Computed values

When a H interstitial next to Si on the N site (H(i)–Si(N)) in β-silicon nitride (No. 176) (at the N site with 3 Si neighbors (average distance 1.74 Å), spin moment 1 μB in the +1 charge state and 0 μB in the 0 charge state) is calculated with DD-r2SCAN (remark: one charge is never the lowest (negative U); such values missed their lab check), the Franck–Condon relaxation energy in charge state +1 after a vertical transition from charge state 0 is 1.24 eV, the Huang-Rhys parameter for charge state +1, from the relaxed geometry of charge state 0 is 25, the effective phonon energy ħΩ in charge state +1, along the +1/0 configuration coordinate is 45 meV, the Franck–Condon relaxation energy in charge state 0 after a vertical transition from charge state +1 is 1.53 eV, the Huang-Rhys parameter for charge state 0, from the relaxed geometry of charge state +1 is 30 and the effective phonon energy ħΩ in charge state 0, along the +1/0 configuration coordinate is 47 meV.

We ran r2SCAN+rVV10 on an F atom (bonded to Hf of the surface) of reacted HF (split into F (on Hf) and H (on O)) on amorphous HfO2 with 6.7 F per nm² (coverage 0.84 per nm²) (remark: one small patch, and a learned potential made the glass; the surface is metastable, as it has a lower form; other products may be lower) and found that its length of the F-Hf bond to the substrate is 1.93 Å and its height h above the top non-H atom of the adsorbate-free slab is -1.5 Å.

When a Zn atom (neighbours O at 1.92, 1.95, 2.05 and 2.15 Å; nearest metal Ga at 2.95 Å; 5.34 Å from the defect) at an O vacancy holding one H (charge 0; as H on metal; the missing O was bonded to 3 Ga; nearest metals Ga at 2.2 Å, Ga at 2.3 Å, Ga at 2.4 Å, Ga at 2.7 Å and Zn at 3.0 Å) in Ga-Zn-O in the amorphous phase (Ga:Zn at. ratio 2:1) is calculated with r2SCAN (remark: a learned potential made the glass; this form is never the stable one in HSE06), the atomic s spin population ρs in the PAW sphere is 0.002 electrons, the p-projected spin density integrated over the atomic PAW sphere is 0.000 electrons and the local d spin magnetization in the PAW sphere is 0.000 electrons.

We ran PBEsol on the band of the skeletal bend at N bonded to two C and two Ru (mixed with the antisymmetric Ru-N stretch of N bonded to two C and two Ru; skeletal bend at Ru bonded to N and 9 Ru; the lower in wavenumber of 2 such; one mode per cell) at the reacting site after the step SiMe3* → SiMe2* + Me* (earlier: SiMe3(NMe2) dissociates at its bond to NMe2) on clean Ru(0001) surface (supercell cross-section 1.0 nm²) (remark: such values missed their lab check in r2SCAN+rVV10; the product may have lower forms) and found that its harmonic frequency is 400 cm-1.

When a N atom occupying an O lattice site next to a N atom occupying an O lattice site (NO–NO) in C-type yttria (charge -1, spin 1/2, about C2 symmetry, nucleus: O with 4 Y at 2.25 to 2.32 Å, 2.99 Å from the atom with the most spin, mean of 2 alike) is calculated with HSE06 (remark: this charge is never the stable one), the oxygen-17 hyperfine interaction tensor eigenvalue closest to zero is -0.09 MHz, the intermediate-magnitude principal value of the ¹⁷O hyperfine tensor is -0.14 MHz, the ¹⁷O principal hyperfine coupling constant (largest in magnitude) is -3.72 MHz and the core-polarisation term of the isotropic ¹⁷O HFCC is 0.83 MHz.

When SiH3Cl* → SiH3* + Cl* on Ni/Si-terminated NiSi(111) with 1.9 (EtCp) per nm² already adsorbed (cell cross-section 1.54 nm^2) is calculated with harmonic transition-state theory on rev-vdW-DF2 (remark: this method missed its lab check on clean surfaces' barriers), the lg(k_rev/s⁻¹) at 300 °C, site-normalised, unit coverages is -0.2 and the log10 of the reactive sticking probability at 300 °C, assuming no blocking by the layer is -0.9.

When a Co atom occupying a Sn lattice site (CoSn) in rutile tin dioxide (No. 136) (neutral charge state, 1 unpaired electron, defect concentration 1 × 10²⁰ cm⁻³) is calculated with HSE06 (partly with r2SCAN force constants) + T-matrix and Boltzmann transport (remark: the same calculation in r2SCAN missed its lab check; leaves out scattering by the defect's spin or reorientation), the mode-averaged phonon-defect scattering rate at 1.5 THz with only the interatomic force constants (IFCs) perturbed is 0.24 ns⁻¹, the mode-averaged phonon-defect scattering rate at 2 THz with only the interatomic force constants (IFCs) perturbed is 0.86 ns⁻¹, the mode-averaged phonon-defect scattering rate at 3 THz with only the interatomic force constants (IFCs) perturbed is 11 ns⁻¹, the mode-averaged phonon-defect scattering rate at 4 THz with only the interatomic force constants (IFCs) perturbed is 47 ns⁻¹, the mode-averaged phonon-defect scattering rate at 6 THz with only the interatomic force constants (IFCs) perturbed is 50 ns⁻¹ and the mode-averaged phonon-defect scattering rate at 8 THz with only the interatomic force constants (IFCs) perturbed is 80 ns⁻¹.

When thermal ALD of Cu on Cu(111) from [CuI]3, then H2 (doses: 10 Pa for 2 s then 100 Pa for 10 s, with 5 s purges) is calculated with a mean-field microkinetic model on rev-vdW-DF2 (worse than guessing on published processes) (remark: this model missed its lab check; growth may be false or begin too cold, as the functionals may put it too far downhill; unlimited, CVD-like growth from an endless supply of gas), the net areal density of Cu atoms added per cycle at 400 °C is 3.8 atoms/nm².